First-principles data

We ran OFR2 on CuSbSeTe in C2/m (remark: doubtful) and found that its hole effective mass (harmonic mean over directions) is 0.469 m0.

We ran LDA on ScHI$_2$ in R3m and found that its hole effective mass (harmonic mean over directions) is 1.335 m0.

We ran optB88-vdW on TaWReS$_6$ in Cm and found that its hole effective mass (harmonic mean over directions) is 0.770 m0.

When Ba$_2$RaAl$_3$Si$_3$H$_3$ in R3 is calculated with HLE17, the hole effective mass (harmonic mean over directions) is 1.050 m0 and the median optical transition energy is 3.275 eV.

When a 2D sheet of rhombohedral MnC₂O₆ in R3̄ (2-layer slab) is calculated with rVV10, the hole effective mass (harmonic mean over directions) is 1.374 m0 and the highest spin moment of any atom is 2.570 Bohr magnetons.

When Rb5Cl4I in I4/mmm is calculated with WC, the hole effective mass (harmonic mean over directions) is 0.989 m0.

When HfPt$_2$O$_6$ in P$\bar{3}$1m is calculated with HISS (remark: doubtful), the hole effective mass (harmonic mean over directions) is 1.919 m0.

We ran r2SCAN on Ga$_5$AlP$_2$As$_4$ in Cm and found that its hole effective mass (harmonic mean over directions) is 0.203 m0.